Simulation summary

| formula | symmetry | case | theory | remark | result |
|---|---|---|---|---|---|
| NaNiO6I(11-20) surface | P312, #149 | 9.9 Å film | r2SCAN+rVV10 | doubtful: it includes the strain energy of another functional's geometry | γ_surf 1.34 J m⁻² |
| PtS | P42/m, #84 | B_Pt defect (site 1 of 3), 1 in 16 | DFT (LDA) | doubtful | total spin magnetic moment of the cell 0.309 μ_B; largest single-site spin moment (m_max) 0.072 μ_B |
| Hf2Ru6B | Fm-3m, #225 | C_B defect, 1 in 4 | r2SCAN+D3(BJ)-ATM | - | substitution energy 0.28 eV |
| Sc3InN4(100) surface | Pmmn, #59 | 8.0 Å film | r2SCAN+D3(BJ)-ATM+SOC | - | calculated Eg 0.00 eV |
| SnGeO4(100) surface | Pmmm, #47 | 7.6 Å film | HISS | - | IP 8.39 eV |
| Sn4SiGe5 | Cm, #8 | Sb_Sn defect (site 2 of 4), 1 in 12 | SevenNet-l3i5 (machine-learned potential) | - | substitution energy 0.31 eV |
| Bi2Se3O10 | C2/c | As substituting for Se (3-fold site), 1 in 6 | AM05 | - | total spin magnetic moment of the cell 1 μ_B; largest single-site spin moment (m_max) 0.246 μ_B |
| FrLiHgSe2 | I-4m2, #119 | - | DFT (PBEsol) | - | hole effective mass mh* harmonically averaged over directions 0.295 m₀; G_VRH 15.06 GPa; VRH-averaged elastic modulus E 37.72 GPa; stiffness matrix element C11 54.75 GPa; stiffness matrix element C12 10.57 GPa; stiffness matrix element C13 16.19 GPa |